[hybrid DFT (HSE06)] BeZnGe2As4 in I-4, shear strain of +4.5% between the [100] and [001] directions: lowest zone-center optical phonon frequency (negative if imaginary) = 89.86 1/cm